First-principles data

[HSE06-D3(BJ)//r²SCAN+rVV10 with a CCSD(T) cluster correction] α-cristobalite SiO2(101) with 4.9 NH2 per nm², etch step (*O)2SiF2 + HF(g) + NH3(g) → (*O)SiF3 + *OH + NH3(g) (HF breaking the Si-O back bond, with NH3 as the proton's relay; once the site has reacted with 1 HF), in-plane cell area of 1.63 nm² (remark: not checked against measurements; the surface is metastable, as it has a lower form): co-adsorption energy of both molecules before reaction (negative if bound) = -1.07 eV